Calculations on a S-for-N substitution in BN (#216) with DFT-HSE06 (remark: shallow levels aren't counted) yield an energetically favoured charge state throughout the gap of 1 e.